First-principles data

ordered AlAs₀.₅Sb₀.₅ (P4̄m2), -3% uniaxial strain along [100] by DFT-LDA => effective mass of electrons 0.17 m₀
O₅Ta₂ (Pmmn), -2.25% uniaxial strain along [010] by r2SCAN meta-GGA => effective mass of electrons 0.51 m₀
Al4SeS3 (P3m1) by revPBE+D3(BJ) => effective mass of electrons 0.49 m₀
N₃Sc₂Y (Cmcm), -2.25% uniaxial strain along [010], other dimensions held by DFT (PBE) => effective mass of electrons 0.36 m₀
BaHI (P4/nmm), +1.12% shear strain between [100] and [001] by r2SCAN meta-GGA => effective mass of electrons 0.46 m₀
ordered InTe₀.₅Se₀.₅, atomically thin sheet by DFT (PBEsol) => effective mass of electrons 0.17 m₀
O₈Si₃Ti (P4̄m2), +1% uniaxial strain along [001] by DFT (PBEsol) (remark: doubtful) => effective mass of electrons 3.26 m₀
tetragonal MgO₆Sr₂W, at 20 GPa by DFT (PBEsol) (remark: doubtful) => effective mass of electrons 1.05 m₀